Computed values

Within r2SCAN with HSE06 band edges, a substitutional Li impurity at the Be site in B2BeNa2O5 (C2/c) (under the most favorable growth conditions for the defect) (remark: further charges may be stable) is found to have a ΔHf (EF = E_VBM + Eg/2) of 0.37 eV. A complex of a substitutional Ge impurity at the Y site and an Y vacancy in cubic yttrium(III) oxide was studied in HSE06 (remark: Ge_Y–v_Y(-4) may not be converged), where its charge-state transition level (-2/-4) referenced to the VBM equals 4.53 eV and its charge-state transition level (-2/-4) under the CBM equals 1.13 eV.